Computed values

Ge (space group Fd-3m, #227), ordered O-for-Ge substitution (1 per 16 Ge sites), uncharged Imm2 Ge15O, stretched in the [111] direction, transverse and shear stresses relaxed | r²SCAN (remark: the cell distorts with no load, and only one orientation of that was followed) | length of the most stretched Ge–Ge bond at 12.5% tensile strain 2.723 Å | length of the most stretched Ge–Ge bond at 15% tensile strain 2.798 Å | length of the most stretched Ge–Ge bond at 17.5% tensile strain 2.894 Å | length of the most stretched Ge–Ge bond at 20% tensile strain 3.013 Å | length of the most stretched Ge–Ge bond at 22.5% tensile strain 3.225 Å